Simulation summary

H at an interstitial site in amorphous In-Si-Zn oxide (In:Si:Zn = 3:1:2 at. ratio), realization no. 3 of the 145-atom cell, electron chemical potential at the CBM, atomic reference ½H$_2$ / HSE06 (remark: a learned potential made the glass; the activation energy is too high, to judge by measurements on In-Ga-Zn oxides) / formation energy of the most stable site plus percolation barrier for migration, charge +1 0.18 eV